With HSE06 at r²SCAN's lattice, we obtain for the complex formed by a substitutional C atom and a substitutional Bi atom in diamond cubic Si (charge -1, Cs but nearly C3v symmetry, local vibrational mode: the 2nd highest of 2) an ω_harm (64-site cell, 1 k-point) of 718 cm^-1.
With r²SCAN, we obtain for the complex formed by the K interstitial and C replacing O in alpha-quartz O2Si (charge +2, C1 symmetry, local vibrational mode: the only one, in a phonon gap) (remark: its lab check passed, but had no case like this; may lie within the host's longitudinal optical band) a mode frequency (harmonic) of 908 cm^-1.
With r²SCAN+rVV10, we obtain for a gain peak (mostly the scissor of NH2 bonded to Si) in the infrared difference spectrum (after less before, reacting groups only, field normal to the surface, 20 cm-1 line width) of the step N-H* + Hf(NMe2)4 → N-Hf(NMe2)3* + HNMe2 on β-Si3N4(0001) with NH2 and NH coverages of 6.0 and 6.0 nm⁻² (1.5 nm² surface cell) (remark: such values missed their lab check in r2SCAN+rVV10; the product may have lower forms) a harmonic normal-mode frequency of 1560 cm^-1.
With r²SCAN+rVV10, we obtain for a gain peak (mostly the C-C stretch of CH bonded to two C) in the infrared difference spectrum (after less before, reacting groups only, field normal to the surface, 20 cm-1 line width) of the step OH* + aniline → NHPh* + H2O on (-111) facet of monoclinic HfO2 hydroxylated to 2.3 terminal and 2.3 bridging OH sites per nm² (1.3 nm² surface cell) (remark: such values missed their lab check in r2SCAN+rVV10; the product may have lower forms) a harmonic normal-mode frequency of 1624 cm^-1.